* HfNbSn2S8 (P3m1, no. 156), bismuth substitutional on tin (site 2 of 2), 1 in 6: TM near-Fermi-level density of states (DOS, window half-width ≈ 0.4 eV) 0.248 states/eV per atom
* Hf3GeCN (P-3m1), O substituting for N, 12.5% O: r2SCAN near-Fermi-level density of states (DOS, window half-width ≈ 0.4 eV) 0.309 states/eV per atom
* MgLaPt (P4/nmm, no. 129), gold substitutional on platinum, 1 in 8: HSE06 near-Fermi-level density of states (DOS, window half-width ≈ 0.4 eV) 0.541 states/eV per atom
* In2GeSTe2 (P3m1, no. 156), neutral antisite tellurium on the sulfur sublattice, 24-atom cell: TASK near-Fermi-level density of states (DOS, window half-width ≈ 0.4 eV) 0.272 states/eV per atom
* Ba2AgAuSb2 (P-6m2, no. 187), neutral antisite silver on the barium sublattice, 24-atom cell: PBEsol near-Fermi-level density of states (DOS, window half-width ≈ 0.4 eV) 0.197 states/eV per atom
* ZrPd14Bi (P4/mmm, no. 123), neutral interstitial nitrogen, 32-atom cell: LDA near-Fermi-level density of states (DOS, window half-width ≈ 0.4 eV) 0.955 states/eV per atom
* PtNi3 (Cmmm, no. 65), neutral nickel vacancy defect (site 2 of 3), 32-atom cell: r2SCAN near-Fermi-level density of states (DOS, window half-width ≈ 0.4 eV) 1.099 states/eV per atom, spin polarisation of the electronic states near the Fermi level -71.63 %, total spin moment per cell 21.65 μB, largest atomic spin magnetic moment 0.904 μB
* V3Al (Pm-3n): rev-vdW-DF2 near-Fermi-level density of states (DOS, window half-width ≈ 0.4 eV) 1.484 states/eV per atom, spin polarisation of the electronic states near the Fermi level -2.54 %, largest atomic spin magnetic moment 0.118 μB
* Pd3CuZn2 (P4/mmm, no. 123), neutral palladium vacancy defect (next to 4 Cu, 6 Pd and 4 Zn), 24-atom cell: PBEsol near-Fermi-level density of states (DOS, window half-width ≈ 0.4 eV) 0.299 states/eV per atom
* Mg2Pt5Sb (Pbam, no. 55), neutral platinum vacancy defect (site 2 of 3), 32-atom cell: r²SCAN+SOC near-Fermi-level density of states (DOS, window half-width ≈ 0.4 eV) 0.348 states/eV per atom
* Ta3Mo2 (R-3m, no. 166), zirconium substitutional on tantalum (next to 7 Mo and 7 Ta), 1 in 21: BEEF-vdW near-Fermi-level density of states (DOS, window half-width ≈ 0.4 eV) 0.798 states/eV per atom
* TiTaW2 (P4mm, no. 99), neutral interstitial hydrogen, 32-atom cell: r²SCAN+SOC near-Fermi-level density of states (DOS, window half-width ≈ 0.4 eV) 0.971 states/eV per atom